[GGA-PBEsol] Cd7HgS6Te2 (P3m1), As substituting for S (site 1 of 6), 1 in 18: substitutional energy = 2.0 eV
[HSE06+D3(BJ)] In₂Sb₂Se₃Te₃ (#12), sheet, layer count 1: near-Fermi-level density of states (DOS, window half-width ≈ 0.2 eV) = 0.314 states/eV per atom
[HSEsol] Zr3As2, (001) film, about 10 Å thick: near-Fermi-level density of states (DOS, window half-width ≈ 0.2 eV) = 0.506 states/eV per atom
[GGA-PBEsol] Fe3Ga2, (10-11) film, about 8 Å thick, with Cu for the outermost Fe: work function Φ = 4.5 eV